Computed values

| formula | space group | case | theory | remark | γ<sub>surf</sub> [J/m^2] |
|---|---|---|---|---|---|
| BaCu2Al | Pmmn | (010) surface, 13.9 Å film | r2SCAN+D4 | doubtful: it includes the strain energy of another functional's geometry | 1.04 |
| SrVO<sub>3</sub>(010) slab | P2<sub>1</sub>/m | 5.9 Å film | r2SCAN+D3(BJ)-ATM | - | 0.88 |